formula	functional	remark	energy of formation of a Ru vacancy [eV]	self-interstitial formation energy in Ru [eV]
Ru self-diffusion along the (21-31) twin boundary in hcp Ru	DFT (PBEsol)	the same calculation in r2SCAN missed its lab check	1.50	1.76